Computed values

Q: What does r²SCAN+rVV10 give for a 4-atom Ta cluster on bare Si(100), with buckled dimers (p(2×2)) (lowest form found, unreacted with the surface) (remark: this method missed its lab check; an atom lies within the surface; rests on an intact structure that is metastable against reacting with the surface; the flat form isn't level)?
A: The energy to split into adsorbed clusters of 2 and 2 atoms is 2.47 eV.

Task: estimate the r²SCAN+rVV10 result for a 4-atom Ir cluster on monolayer WSe2 (lowest form found, unreacted with the surface) (remark: this method missed its lab check; rests on an intact structure that is metastable against reacting with the surface).
Answer: energy to split into adsorbed clusters of 2 and 2 atoms 3.56 eV

Q: What does HSE06+D3(BJ)//r²SCAN+rVV10 give for a 4-atom ruthenium nucleus on the surface of monolayer MoS2 (lowest-lying isomer found, unreacted with the support) (remark: the same calculation in r2SCAN+rVV10 missed its lab check; rests on an intact structure that is metastable against reacting with the surface)?
A: The energy to split into adsorbed clusters of 2 and 2 atoms is 1.92 eV.

Task: estimate the HSE06+D3(BJ)//r²SCAN+rVV10 result for Ta4 cluster adsorbed on clean AlN(10-10) (lowest-lying isomer found, unreacted with the support) (remark: the same calculation in r2SCAN+rVV10 missed its lab check; rests on an intact structure that is metastable against reacting with the surface; the program warned about an electronic state; the flat form isn't level).
Answer: energy to split into adsorbed clusters of 2 and 2 atoms 3.69 eV